Calculated properties

Ti2FeCo3 (R-3m) / DFT (r2SCAN) / bulk modulus B: 164 GPa
Ce₃PbSn₆ (Cmmm) / DFT (r2SCAN) / Pb 6p orbital occupancy per atom: 2.3 / Pb 6p-band center vs. EF (occupied states): -2.82 eV / Sn 5s orbital occupancy per atom: 1.4 / Sn 5s-band center vs. EF (occupied states): -7.04 eV / Sn 5p orbital occupancy per atom: 2.5 / Sn 5p-band center vs. EF (occupied states): -2.34 eV
YScNi4 (F-43m) / DFT (r2SCAN) / CIELAB lightness L*: 83 / colour parameter a*: 4 / CIE b*: 5 / metric chroma C*ab: 6
LaY₃Au₂ (Pmc2₁) / DFT (r2SCAN) / total DOS at the Fermi energy calculated with SOC: 0.87 per eV per atom
SrFe2AmO6 (Pmn21), 57Fe Mössbauer spectrum / DFT (r2SCAN) / integrated spin magnetisation in the sphere centred on the iron site: 3.72 Bohr magnetons
BaCo4B4 (P42/n) / DFT (r2SCAN) / calculated electronic band gap: 0.0 eV
Cu3Al (Pmmn) / DFT (r2SCAN) / CIELAB lightness L*: 87 / colour parameter a*: 2 / CIE b*: 30 / metric chroma C*ab: 30
LaB5O9 (P21/c) / hybrid DFT (HSE06) / calculated electronic band gap: 7.5 eV
RbTl₂ZnBr₅ (I4/mcm) / r2SCAN+rVV10 / centroid of the occupied Zn 3d PDOS (E_VBM = 0): -6.08 eV / Br 4p orbital occupancy per atom: 5.5 / centroid of the occupied Br 4p PDOS (E_VBM = 0): -1.71 eV
Sc3CSe (P21/m) / DFT (r2SCAN) / cell volume per atom: 18 A^3/atom
SrCaPd₂ (Fm3̄m) / DFT (r2SCAN) / imaginary part of the interband dielectric function at 0.5 eV: 25 / imaginary part of the interband dielectric function at 0.75 eV: 32 / imaginary part of the interband dielectric function at 1 eV: 43 / imaginary part of the interband dielectric function at 1.25 eV: 37 / imaginary part of the interband dielectric function at 1.5 eV: 25 / imaginary part of the interband dielectric function at 2 eV: 9.8
HfPt₂Zn₂ (Fddd) / DFT (r2SCAN) / imaginary part of the interband dielectric function at 3 eV: 16 / imaginary part of the interband dielectric function at 5 eV: 10